Calculated properties

a-InGaZnO4 at a low density of 5.24 g/cm³, O atom (bonded to 2 In, 1 Ga and 1 Zn; 2.31 Å from the defect) at an O vacancy (charge +2; the missing O was bonded to 2 In, 1 Ga and 1 Zn; nearest metals Zn at 1.9 Å, Ga at 2.0 Å, In at 2.3 Å, In at 3.1 Å and In at 3.6 Å); r²SCAN (remark: not checked against measurements; a learned potential made the glass; includes a lasting rearrangement of the glass; without the cell's charged background, about 0.2 eV higher per unit of positive charge; with the core hole its sign may differ); initial-state O 1s core-level binding energy shift relative to the O average in the defect-free film 0.59 eV; O 1s binding energy shift without final-state effects, relative to the same atom in the absence of the defect 0.32 eV